First-principles data

Within HSE06@PBE, sinoite (Si2N2O) (ε_biax = +2.4% in the (001) plane, all other strains zero) is found to have a calculated direct band gap of 6.111 eV. CaGa2GeO6 in R-3 (under an applied pressure of 3 GPa) was studied in HSE06@PBE, where its calculated direct band gap equals 5.761 eV. Within DFT-LDA, ScGaO3 in R-3 (on the lattice of InGaO3) is found to have a calculated direct band gap of 3.769 eV. Within r²SCAN, a two-dimensional crystal of SnGeS2 is found to have a calculated direct band gap of 2.151 eV.